Calculated properties

Task: estimate the PET-OMat-S (machine-learned potential) result for B2 FeTi (ε_biax = +3.6% in the (001) plane, all other strains zero) (remark: without LO-TO splitting).
Answer: top zone-centre optical mode 200 cm⁻¹